DFT results

Within r²SCAN, GaTi5S8 (Cm) is found to have a field gradient Vzz (Ga) of 1.65 ×10²¹ V/m², a field gradient's asymmetry (Ga) of 0.05, a quadrupole coupling size (Ga) of 6.83 MHz and a highest NQR line (Ga) of 3.42 MHz.
Within r2SCAN+U, InSnMoO6 (P42nm) is found to have a field gradient Vzz (In) of 8.07 ×10²¹ V/m², a field gradient's asymmetry (In) of 0.70, a quadrupole coupling size (In) of 151 MHz, a highest NQR line (In) of 24.1 MHz, a field gradient Vzz (Sn) of 8.32 ×10²¹ V/m² and a field gradient's asymmetry (Sn) of 0.69.
Within r²SCAN, glaserite-type K3NaMo2O8 (P-3m1, #164) is found to have a field gradient Vzz (Na) of -0.79 ×10²¹ V/m², a field gradient's asymmetry (Na) of 0.00, a quadrupole coupling size (Na) of 1.99 MHz, a highest NQR line (Na) of 0.996 MHz, a field gradient Vzz (Mo) of -5.28 ×10²¹ V/m² and a field gradient's asymmetry (Mo) of 0.00.
Within r2SCAN+U, hexagonal Ba3FeRu2O9 (P6_3mc, #186) is found to have a field gradient Vzz (Fe) of -0.48 ×10²¹ V/m² and a field gradient's asymmetry (Fe) of 0.00.
cubic BaSrCaSeO6 (F-43m, #216) was studied in r²SCAN, where its field gradient Vzz (Ba) equals 0.00 ×10²¹ V/m², its field gradient Vzz (Sr) equals 0.00 ×10²¹ V/m², its field gradient Vzz (Ca) equals 0.00 ×10²¹ V/m², its field gradient Vzz (Se) equals 0.00 ×10²¹ V/m², its field gradient Vzz (O) equals 13.9 ×10²¹ V/m² and its field gradient's asymmetry (O) equals 0.11.
tetragonal Ba2HoCu3O6 (P4/mmm, #123) was studied in r2SCAN+U, where its field gradient Vzz (Ba) equals 14.4 ×10²¹ V/m², its field gradient's asymmetry (Ba) equals 0.00, its quadrupole coupling size (Ba) equals 82.2 MHz and its highest NQR line (Ba) equals 41.1 MHz.
Within r²SCAN, tetragonal Mg3Ag4Ga (I4/mmm, #139) is found to have a field gradient Vzz (Ag) of -1.17 ×10²¹ V/m², a field gradient's asymmetry (Ag) of 0.84, a field gradient Vzz (Ga) of 1.23 ×10²¹ V/m², a field gradient's asymmetry (Ga) of 0.00, a quadrupole coupling size (Ga) of 5.08 MHz and a highest NQR line (Ga) of 2.54 MHz.
tetragonal Ba4Ca3Mg (P4/mmm, #123) was studied in r²SCAN, where its field gradient Vzz (Mg) equals 0.00 ×10²¹ V/m².
hexagonal Hf3Rh2Ga3 (P-62m, #189) was studied in r²SCAN, where its field gradient Vzz (Ga) equals -6.96 ×10²¹ V/m², its field gradient's asymmetry (Ga) equals 0.26, its quadrupole coupling size (Ga) equals 28.8 MHz and its highest NQR line (Ga) equals 14.6 MHz.
Mg5NiAg6 (Immm) was studied in r²SCAN, where its field gradient Vzz (Ni) equals -0.44 ×10²¹ V/m², its field gradient's asymmetry (Ni) equals 0.36, its quadrupole coupling size (Ni) equals 1.71 MHz and its highest NQR line (Ni) equals 0.874 MHz.
Within r²SCAN, cubic Y4ZnSe3 (Pm-3m, #221) is found to have a field gradient Vzz (Zn) of 0.00 ×10²¹ V/m², a field gradient Vzz (Se) of 4.37 ×10²¹ V/m² and a field gradient's asymmetry (Se) of 0.00.
Within r2SCAN+rVV10, monoclinic PbRuCl6 (C2/m, #12) is found to have a field gradient Vzz (Pb) of -18.9 ×10²¹ V/m², a field gradient's asymmetry (Pb) of 0.19, a field gradient Vzz (Ru) of 15.7 ×10²¹ V/m², a field gradient's asymmetry (Ru) of 0.87, a quadrupole coupling size (Ru) of 174 MHz and a highest NQR line (Ru) of 47.1 MHz.